Computed values

Mg3CuAl3Ge2 (space group P-62m) | r²SCAN | average volume per atom 17.2 Å^3/atom